Calculated properties

| compound | theory | remark | maximum zone-center phonon frequency (no LO-TO splitting) [cm-1] |
|---|---|---|---|
| cooperite (PtS) | LDA | without LO-TO splitting | 486 |